* MgInTiCl₆ in Cc: r2SCAN+U+rVV10 hole effective mass along the b axis 4.8 m_e, hole mass 16° off the a-axis 11 m_e, mh* (16° from c*) 19 m_e
* Ca₄Mn₄O₁₁ in P2₁: r2SCAN+U c-axis hole mass mh,c 8.6 m_e, hole effective mass along the b axis 15 m_e
* Tb₇MnI₁₂ in R3̄: r2SCAN+rVV10 bulk modulus K 22 GPa
* K3AgU2S6 in C2/m: r2SCAN+rVV10 U–S nearest-neighbor distance 2.71 angstrom, Ag–S nearest-neighbor distance 2.85 angstrom, K–S nearest-neighbor distance 3.08 angstrom
* Pd₅SnAs in P4/mmm: r2SCAN DOS at EF 0.50 per eV per atom
* SrSeO₄ in I4₁/a: r2SCAN shifted to the HSE06 gap refractive index at 589 nm (E ⊥ c) 1.76, n (E ∥ c, λ = 589 nm) 1.74
* MnCr(PO₄)₂ in P2₁/m: r2SCAN+U stiffness matrix element C11 152 GPa, stiffness matrix element C12 25.2 GPa, stiffness matrix element C13 51.2 GPa, stiffness matrix element C22 180 GPa, stiffness matrix element C23 6.4 GPa, stiffness matrix element C33 177 GPa
* Zr3CuAu2Al3 in P-62m: r2SCAN calculated electronic band gap 0.0 eV